First-principles data

Ga3Al2AsP3Sb [No. 5] | evGW0@PBEsol | computed band gap 1.49 eV
Sr3Al2Ge2 (010) [No. 71], 4.8 Å film | HSE06 (remark: doubtful: it includes the strain energy of another functional's geometry) | specific surface energy 0.77 J/m2
InAl3P2As2 (010) [No. 8], 4.0 Å film | PBEsol | IP 5.71 eV
La2NiCuO6, (11-20) surface slab, about 11 Å thick, with S for the outermost O | PBEsol | average nearest-neighbour interatomic distance 2.024 Å | thickness excluding van der Waals radii 11.50 Å | nearest-neighbour distance from a substitution site to the rest of the slab 2.125 Å
BiO2 [No. 15] | LDA (remark: doubtful: it includes the strain energy of another functional's geometry) | enthalpy of formation -1.35 eV per atom
La2Rh3ZnP4 [P-4m2], neutral Rh vacancy (5-fold site), 30-atom cell | MS-B86bl | mean density of states in a window of roughly ±0.4 eV centred on EF 0.347 states/eV per atom
Sr2IrAuIn4 [Amm2], (010) surface, 9.0 Å film | r2SCAN | specific surface energy 0.94 J/m2
CrNi7 [No. 123], V(Cr)^0, 32-atom cell | PBEsol (remark: doubtful: the cells may be in different spin or electronic states, so their differences needn't come from the stated change) | degree of spin polarisation around EF -29.29 % | total spin moment per cell 9.612 μ_B | largest on-site spin moment 1.134 μ_B
Sc2Ga3AlN6 [C2/m] | HSE06 | computed band gap 2.94 eV
Y2Pt3CuGe4 [C222], Ir substituting for Pt (4-fold site), 1 in 9 | r2SCAN | mean density of states in a window of roughly ±0.4 eV centred on EF 0.424 states/eV per atom
Sc3In2Al3N8 [No. 10], Si(Al) (site 1 of 2), 1 in 6 | PET-OMat-S (machine-learned potential) | ΔE_sub 1.75 eV
Mn2ZrGe2, (100) surface slab, about 8 Å thick (on the ordered crystal's own axes) | PBEsol | net magnetic moment μ 0.81 μB per atom
FeCo2Ni2 (10-11) [No. 166], 8.5 Å film | EAM (force field) | specific surface energy 2.06 J/m2
La3Pt2Ge4 (010) [No. 12], 6.5 Å film | r2SCAN | specific surface energy 1.20 J/m2
CrB-type SrGe (001), 6.2 Å film | HSE06 | mean density of states in a window of roughly ±0.2 eV centred on EF 1.021 states/eV per atom
ErTiSi [P4/nmm] | r2SCAN | net magnetic moment μ 1.16 μB per atom
ScHf4Zn5 [No. 123] | r2SCAN | mean density of states in a window of roughly ±0.4 eV centred on EF 0.522 states/eV per atom
Sc2In2GaN5 [C2/m], (100) surface, 4.6 Å film | r2SCAN+SOC | computed band gap 0.00 eV
Na4GaI5 (100) [No. 12], 13.1 Å film | r2SCAN | IP 5.14 eV
In2Ga2BAs5 [No. 119] | PBEsol (remark: without LO-TO splitting) | ω_max(Γ) 509 cm-1
ZnCd4S2Te3 [No. 8] | Stillinger-Weber (force field) | bulk modulus 52 GPa
Ta2VMn3 [No. 194] | PBEsol | net magnetic moment μ 0.27 μB per atom
TaSn2Se6, V(Se)^0 (next to 3 Sn) in a sheet, 27-atom cell | HSE06 | mean density of states in a window of roughly ±0.4 eV centred on EF 0.151 states/eV per atom
Al5As2Sb3 (010) [No. 8], 4.2 Å film | HSE06 | computed band gap 2.21 eV
Sr2Pt2Al3 (001) [No. 12], 6.5 Å film | HSE06 (remark: doubtful) | work function 3.43 eV
D022 NbAl3 | HSE06 | mean density of states in a window of roughly ±0.4 eV centred on EF 0.120 states/eV per atom
IrPtSi4 [No. 70], Ga(Si), 1 in 16 | r2SCAN | cell length a 8.092 Å | cell parameter along the b axis 8.104 Å | lattice parameter c 11.44 Å | average distance from the dopant site to its 10 nearest neighbors 2.727 Å | lattice volume change on a per-atom basis 0.426 %
TiCuGa [No. 189] | r2SCAN+SOC | average volume per atom 14.4 Å^3/atom
Co2GaAl, (110) surface slab, about 8 Å thick, with Mn for the outermost Al | HSE06 | computed band gap 0.00 eV
ScAlN2 [No. 6], Ga(Al) (site 3 of 4), 1 in 8 | PET-MAD-S 1.6 (machine-learned potential) | ΔE_sub 1.92 eV
Hf2NiAsP (10-10) [No. 194], 13.0 Å film | r2SCAN | specific surface energy 1.89 J/m2
Cd2HgZn2S5 [Cm], (010) surface, 4.0 Å film | HSE06 | IP 6.51 eV